1. BaNi2SiO6 [C2/m]: r2SCAN+U (remark: the magnetic order is undecided) net magnetic moment μ 0.1 μB/atom